Calculated properties

Q: What does r2SCAN+rVV10 give for (Sc, Nb) co-doped monoclinic HfO2 (P21/c) with 3.12% Sc and 3.12% Nb on the cation sites (zero pressure, one Hf30ScNbO64 SQS) (remark: not checked against measurements)?
A: The energy relative to the polar Pca21 phase is -44.8 meV per formula unit.

Task: estimate the HSE06 on r2SCAN+rVV10 geometries result for tetragonal (P42/nmc) HfO2 with Gd on 12.5% of the cation sites and compensating vacancies on 3.12% of the O sites (stress-free, one quasi-random Hf28Gd4O62 cell) (remark: the same calculation in r2SCAN+rVV10 missed its lab check; the tetragonal cell is distorted, and is tetragonal only on average).
Answer: energy relative to the polar Pca21 phase -13.0 meV per formula unit

Q: What does r2SCAN+rVV10 give for monoclinic (P21/c) Hf0.5Zr0.5O2 with V on 12.5% of the cation sites and compensating vacancies on 3.12% of the cation sites (stress-free, one quasi-random Zr14Hf13V4O64 cell) (remark: not checked against measurements)?
A: The energy relative to the polar Pca21 phase is -49.8 meV per formula unit.

Q: What does r2SCAN give for the nonpolar orthorhombic Pbcn polymorph of HfO2 in which Al occupies 6.25% and Ti occupies 3.12% of the metal sites while vacancies on 1.56% of the O sites maintain electroneutrality (zero pressure, one Hf29Al2TiO63 SQS) (remark: not checked against measurements)?
A: The energy relative to the polar Pca21 phase is 7.4 meV per formula unit.

Q: What does r2SCAN+rVV10 give for Y-doped antipolar orthorhombic Pbca ZrO2 with 6.25% Y on the cation sites and 1.56% charge-compensating O vacancies on the O sites (zero pressure, one Zr30Y2O63 SQS) (remark: not checked against measurements)?
A: The energy relative to the polar Pca21 phase is -8.7 meV per formula unit.

Task: estimate the r2SCAN result for tetragonal (P42/nmc) ZrO2 with La on 6.25% of the cation sites, Ti on 3.12% of the cation sites and compensating vacancies on 1.56% of the O sites (stress-free, one quasi-random Zr29La2TiO63 cell) (remark: the same calculation in r2SCAN+rVV10 missed its lab check).
Answer: energy relative to the polar Pca21 phase -8.9 meV per formula unit

Task: estimate the PBEsol result for monoclinic P21/c ZrO2 with 12.5% cation-site Yb doping and 3.12% of O sites vacant for charge compensation (zero pressure, one Zr28Yb4O62 SQS) (remark: not checked against measurements).
Answer: energy relative to the polar Pca21 phase -35.5 meV per formula unit

Task: estimate the r2SCAN+rVV10 result for tetragonal P42/nmc HfO2 with Be substituting 6.25% of the cation sites and charge-compensating vacancies on 3.12% of the O sites (zero pressure, one Hf30Be2O62 SQS) (remark: this method missed its lab check; the tetragonal cell is distorted, and is tetragonal only on average).
Answer: energy relative to the polar Pca21 phase -17.2 meV per formula unit